Computed values

compound, system, method, remark, net Al growth per cycle (300 °C) [atoms/nm²], net Ru growth per cycle (300 °C) [atoms/nm²]
"RuAl deposition by thermal ALD with successive exposures of aluminum-terminated RuAl(100) to Ru(C5H7O2)3, Al(CH3)3 and H2", "doses: 10 Pa for 2 s then 100 Pa for 10 s then 100 Pa for 10 s, with 5 s purges, acac: acetylacetonate", a mean-field microkinetic model on RPBE//rev-vdW-DF2 (worse than guessing on published processes), "this model missed its lab check; the model has no sink for the precursor's carbon, so any that stays limits growth; saturation is unsure, as dense layers rebuild the surface; no growth of RuAl; that may be false, as this functional puts deposition too far uphill; not yet steady", 0.055, 0.00